Simulation summary

rhombohedral GeAs2Te4 in #166
functional: r2SCAN+D4
G: 27 GPa
E: 65 GPa

triclinic W4V5Bi4TlO32 in #1
functional: r2SCAN+rVV10
density ρ: 7.27 g/cm3
formation energy with respect to competing phases: 39 meV per atom
atomisation energy per atom: 5.67 eV atom⁻¹

tetragonal Cu3AgBa4S4F4 in #129
functional: HSE
calculated energy band gap: 2.14 eV

rhombohedral Y2NF in #166
functional: r²SCAN
cell volume per atom: 15.4 Å³ per atom